First-principles data

We ran ωB97X-D3(BJ) on gaseous PdH2⁺ (doublet, rearranged, cation of: palladium dihydride) and found that its minimum interatomic separation between Pd and H is 1.902 Å and its hydrogen–palladium–hydrogen angle is 24 deg.